{"formula": "SrCaZrTiO₆", "sg": "P4₂/m, tetragonal", "xc": "WC", "remark": "doubtful: it includes the strain energy of another functional's geometry", "E − E(I4̄ ordering) [meV/atom]": 6.411}
{"formula": "GaAl2BN4", "sg": "I-42m", "xc": "GGA-PBE", "E − E(I4̄ ordering) [meV/atom]": -23.79}
{"formula": "Ag₂InAlSe₄", "sg": "Fmm2, orthorhombic", "xc": "PBE+D3(BJ)", "remark": "doubtful: it includes the strain energy of another functional's geometry", "E − E(I4̄ ordering) [meV/atom]": 19.94}
{"formula": "ZnGa₂S₄", "sg": "Aem2, orthorhombic", "xc": "r²SCAN", "remark": "doubtful: it includes the strain energy of another functional's geometry", "E − E(I4̄ ordering) [meV/atom]": 15.40}
{"formula": "In₂YAlN₄", "sg": "Fmm2, orthorhombic", "xc": "r²SCAN", "E − E(I4̄ ordering) [meV/atom]": -16.44}
{"formula": "Be₂SnSiN₄", "sg": "I4̄2m, tetragonal", "xc": "LDA", "E − E(I4̄ ordering) [meV/atom]": -19.04}
{"formula": "LiCuGa2S4", "sg": "Ama2", "xc": "GGA-PBEsol", "E − E(I4̄ ordering) [meV/atom]": 56.76}
{"formula": "Ga₄NPAs₂", "sg": "Ama2, orthorhombic", "xc": "GFN1-xTB (tight binding)", "E − E(I4̄ ordering) [meV/atom]": 2.669}